First-principles data

crystal & method & R(Ga-S), central atom-ligand [Å] & q_IAO of the central Ga [e] & QTAIM charge on the central Ga [e] \\
\hline
gaseous Ga(SH)3 & PBE0-D3(BJ) & 2.186 & 0.55 & 1.28 \\